Task: estimate the HSE06 result for monoclinic CaBi7Cu7TcO8Se8 (Pm).
Answer: theoretical band gap E_g 0.88 eV

Task: estimate the HSE06 result for orthorhombic barium yttrium silver sulfide (BaYAgS3) (Cmcm).
Answer: theoretical band gap E_g 2.51 eV